formula  system  functional  remark  Ga-Cl distance at the transition state (a bond that the reaction forms) [Å]  O-H distance at the transition state (a bond that the reaction forms) [Å]  N-H distance at the transition state (a bond that the reaction forms) [Å]  Cl-H distance at the transition state (a bond that the reaction breaks) [Å]  O-H distance at the transition state (a bond that the reaction breaks) [Å]  N-Ga distance at the transition state (a bond that the reaction breaks) [Å]
NH2- and H-covered (10-10) face of GaN (one NH2 on each topmost gallium, one H on each topmost nitrogen)  etch step *Ga + *NH2 + HCl(g) + H2O(g) → *Ga-Cl + H2O(g) + NH3(g) (HCl turning NH2 into NH3, with H2O as the proton's relay), 0.99 nm² supercell  r²SCAN+rVV10  the saddle covers only a later part of the step  2.79  0.97  1.01  2.20  4.16  2.29